Calculated properties

* Ga2Ni4Sr [I4/mcm, No. 140]: DFT (r2SCAN) density of states N(E) averaged over approximately EF ± 0.4 eV 0.781 states/eV per atom
* InNb3 [Pm-3n, No. 223], rhenium dopant on a niobium site, 1-in-24 replacement: HSE12 density of states N(E) averaged over approximately EF ± 0.4 eV 0.900 states/eV per atom
* AgGa6 [P4/mmm]: EV93 density of states N(E) averaged over approximately EF ± 0.4 eV 0.359 states/eV per atom
* UAsSb [P4/nmm, No. 129], lanthanum dopant on a uranium site, 1-in-8 replacement: DFT (PBEsol) density of states N(E) averaged over approximately EF ± 0.4 eV 1.732 states/eV per atom, electron spin polarization in an energy window around EF 10.92 %, net spin magnetisation per cell 2.006 Bohr magnetons, maximum spin magnetic moment on a single atom 1.629 Bohr magnetons
* Pt2NiZr5 [P-4m2, No. 115]: DFT (r2SCAN) density of states N(E) averaged over approximately EF ± 0.4 eV 0.811 states/eV per atom
* IrLa6Te2 [P31m, No. 157], phosphorus dopant on a tellurium site, 1-in-6 replacement: rev-vdW-DF2 density of states N(E) averaged over approximately EF ± 0.4 eV 0.995 states/eV per atom
* VCu2SeS3 [Cm, No. 8]: r²SCAN+D3(BJ) density of states N(E) averaged over approximately EF ± 0.4 eV 0.578 states/eV per atom, E_mix (ref. Cu2VS4 and Cu2VSe4, both P-42m) -3.031 meV/atom
* InRh3 [I4/mmm, No. 139], nickel dopant on a rhodium site (site 2 of 2), x_Ni = 3.7%: N12 density of states N(E) averaged over approximately EF ± 0.4 eV 1.092 states/eV per atom
* Zn2Mg5Sr [Immm, No. 71], silver dopant on a magnesium site (10-fold site), 1-in-15 replacement: HISS density of states N(E) averaged over approximately EF ± 0.4 eV 0.408 states/eV per atom
* Sn3Ge2SiC2 [Pm]: vdW-DF2 density of states N(E) averaged over approximately EF ± 0.4 eV 0.250 states/eV per atom
* Al5CoSc [P4/mmm, No. 123], gold dopant on a cobalt site, 1-in-4 replacement: hybrid DFT (HSE06) density of states N(E) averaged over approximately EF ± 0.4 eV 0.244 states/eV per atom
* Al4Pd4Ca3 [I-42m, No. 121], neutral aluminum antisite on the palladium site, 33 atoms/cell: r²SCAN+rVV10 density of states N(E) averaged over approximately EF ± 0.4 eV 0.413 states/eV per atom
* Fe4ZrCaSi4 [P4/mmm, No. 123], neutral zirconium vacancy defect, 40 atoms/cell: hybrid DFT (HSE06) (remark: doubtful) density of states N(E) averaged over approximately EF ± 0.4 eV 0.316 states/eV per atom, net spin magnetisation per cell 17.79 Bohr magnetons
* Hf4MgN5 [I4/m, No. 87], neutral interstitial nitrogen, 30 atoms/cell: DFT (r2SCAN) density of states N(E) averaged over approximately EF ± 0.4 eV 0.176 states/eV per atom
* La8Ge5Te [I-4]: revTPSS density of states N(E) averaged over approximately EF ± 0.4 eV 0.718 states/eV per atom
* Zr3HfP4 [P3m1, No. 156], neutral zirconium vacancy defect (site 3 of 3), 32 atoms/cell: OFR2 density of states N(E) averaged over approximately EF ± 0.4 eV 0.361 states/eV per atom
* Mn8NbHf3 [R3m, No. 160], neutral manganese vacancy defect (site 3 of 4), 36 atoms/cell: BEEF-vdW density of states N(E) averaged over approximately EF ± 0.4 eV 1.216 states/eV per atom, electron spin polarization in an energy window around EF 21.03 %, net spin magnetisation per cell 14.44 Bohr magnetons, maximum spin magnetic moment on a single atom 1.204 Bohr magnetons
* Al2Pt3Zr [P6_3/mmc, No. 194], silicon dopant on an aluminum site, 1-in-12 replacement: hybrid DFT (HSE06) density of states N(E) averaged over approximately EF ± 0.4 eV 0.324 states/eV per atom
* Zr2Al4C5 [C2/m, No. 12]: revTPSS density of states N(E) averaged over approximately EF ± 0.4 eV 0.171 states/eV per atom
* CoLa2CaO6 [R-3, No. 148], strontium dopant on a lanthanum site, 1-in-8 replacement: hybrid DFT (HSE06) density of states N(E) averaged over approximately EF ± 0.4 eV 0.000 states/eV per atom, net spin magnetisation per cell 5 Bohr magnetons, maximum spin magnetic moment on a single atom 1.862 Bohr magnetons
* Bi2Zr6As [P31m, No. 157], yttrium dopant on a zirconium site (11-fold site), 1-in-18 replacement: hybrid DFT (HSE06) density of states N(E) averaged over approximately EF ± 0.4 eV 0.566 states/eV per atom
* ruthenium monoboride [P-6m2, No. 187], nitrogen dopant on a boron site, x_N = 12.5%: WC density of states N(E) averaged over approximately EF ± 0.4 eV 0.336 states/eV per atom
* AuAgBa2O4 [P4/mmm, No. 123]: DFT (r2SCAN) density of states N(E) averaged over approximately EF ± 0.4 eV 0.591 states/eV per atom
* W3TaS3Se5 [Pm, No. 6], neutral sulfur vacancy defect (site 1 of 3), 24 atoms/cell: r²SCAN+D3(BJ) density of states N(E) averaged over approximately EF ± 0.4 eV 0.179 states/eV per atom
* Cu2Au4Ni [I4/mmm, No. 139], neutral gold antisite on the nickel site, 28 atoms/cell: DFT (r2SCAN) density of states N(E) averaged over approximately EF ± 0.4 eV 0.386 states/eV per atom
* Mo2TaTi [P4mm, No. 99], neutral interstitial hydrogen atom, 32 atoms/cell: r²SCAN+D3(BJ) density of states N(E) averaged over approximately EF ± 0.4 eV 0.910 states/eV per atom
* Ta6C5 [C2/m, No. 12]: hybrid DFT (HSE06) density of states N(E) averaged over approximately EF ± 0.4 eV 0.264 states/eV per atom
* Pt2CoCr [P4/mmm, No. 123]: DFT (PBEsol) (remark: doubtful) density of states N(E) averaged over approximately EF ± 0.4 eV 1.069 states/eV per atom, electron spin polarization in an energy window around EF 77.41 %, G_Hill 144.5 GPa, Young's modulus (Voigt–Reuss–Hill average) 361.2 GPa, elastic stiffness constant C11 383.2 GPa, elastic stiffness constant C12 167.5 GPa
* Ti2NbTeSe5 [Cm, No. 8]: r²SCAN+SOC density of states N(E) averaged over approximately EF ± 0.4 eV 0.478 states/eV per atom
* L12 Co3V, rhenium dopant on a vanadium site, 1-in-8 replacement: r²SCAN+SOC density of states N(E) averaged over approximately EF ± 0.4 eV 0.806 states/eV per atom
* Ta2TiC2 [C2/c, No. 15], boron dopant on a carbon site, 1-in-12 replacement: hybrid DFT (HSE06) density of states N(E) averaged over approximately EF ± 0.4 eV 0.372 states/eV per atom
* Pt5Se9Te [P1], Nb substituting for Pt (site 5 of 5), 1 in 10: DFT (r2SCAN) density of states N(E) averaged over approximately EF ± 0.4 eV 0.286 states/eV per atom